formula  space group  case  theory  remark  result
Pt<sub>4</sub>GeTe<sub>5</sub>  R-3m  -  r2SCAN+SOC  -  D(E) averaged from about 0.2 eV below to about 0.2 eV above E<sub>F</sub> 0.470 states/eV per atom
Co<sub>8</sub>AgNiPt<sub>2</sub>  P2/m  +2% [010] uniaxial strain, lateral dimensions fixed  r²SCAN  -  D(E) averaged from about 0.4 eV below to about 0.4 eV above E<sub>F</sub> 0.750 states/eV per atom; spin polarization near E<sub>F</sub> -65.62 %; maximum atom-resolved spin moment 2.135 μ_B; strain-induced change in total energy 3.605 meV per atom; longitudinal stress in uniaxial tension (+) or compression (−) 4.619 GPa
CoRh2Se4  C2/m  -  PBEsol+DMFT  -  largest long-lived d-shell local moment in the paramagnetic state 0.529 μ_B; instantaneous d-shell moment (maximum over sites) 1.467 μ_B; quasi-particle mass in units of the bare band mass 1.459
TaTiCrC<sub>3</sub>  Imm2  constrained to the CrZrTaC<sub>3</sub> lattice  GGA-PBEsol  -  D(E) averaged from about 0.2 eV below to about 0.2 eV above E<sub>F</sub> 0.502 states/eV per atom; spin polarization near E<sub>F</sub> 38.84 %; maximum atom-resolved spin moment 2.012 μ_B
TiNAt  Pmmn  -  HSE06+D3(BJ)  -  theoretical VBM–CBM gap 0.00 eV
CuMoTi<sub>6</sub>  Pmmm  -  MACE-MPA-0 (machine-learned potential)  without LO-TO splitting  top zone-centre optical mode 235 1/cm
C11H15CuCl2N2O2  P1  at 1 GPa  HSE06+D3(BJ)  doubtful  electron effective mass 4.69 m_e
In<sub>2</sub>ZnGeN<sub>4</sub>  I-42m  -  vdW-DF2  -  polycrystalline shear modulus in the Voigt-Reuss-Hill approximation 63.23 GPa; E<sub>VRH</sub> 160.2 GPa; elastic stiffness constant C<sub>11</sub> 166.5 GPa; elastic stiffness constant C<sub>12</sub> 84.99 GPa; elastic stiffness constant C<sub>13</sub> 90.44 GPa; elastic stiffness constant C<sub>33</sub> 167.5 GPa
LaCdPS  R-3m  +1.8% shear strain between [0001] and [1-100]  HSE  -  theoretical E<sub>g</sub> (direct) 1.250 eV
HfAg<sub>2</sub>Cs<sub>2</sub>Se<sub>4</sub>  C222  -  DD-RSH-CAM  -  theoretical E<sub>g</sub> (direct) 3.985 eV
LaCoGe3  I4mm  -2% biaxial strain in the (001) plane  GGA-PBEsol  -  D(E) averaged from about 0.2 eV below to about 0.2 eV above E<sub>F</sub> 0.346 states/eV per atom; strain-induced change in total energy 10.26 meV per atom; mean biaxial stress (tension positive) -4.606 GPa
Ge<sub>3</sub>O<sub>4</sub>  Pbam  -  HSE  -  theoretical E<sub>g</sub> (direct) 2.368 eV
Sn<sub>2</sub>NiAg<sub>5</sub>  R3m  -  r²SCAN  -  theoretical VBM–CBM gap 0.00 eV
CdPb<sub>4</sub>S<sub>5</sub>  I4/mmm  -  MACE-MPA-0 (machine-learned potential)  -  incompressibility 40 GPa
Ni<sub>12</sub>Zr<sub>2</sub>Si<sub>7</sub>  P-3  -3.6% (11-20) biaxial strain  PET-OMAD-S (machine-learned potential)  -  cell volume per atom 11.7 A^3/atom
AuCdSb  P213  -  WC  -  D(E) averaged from about 0.4 eV below to about 0.4 eV above E<sub>F</sub> 0.422 states/eV per atom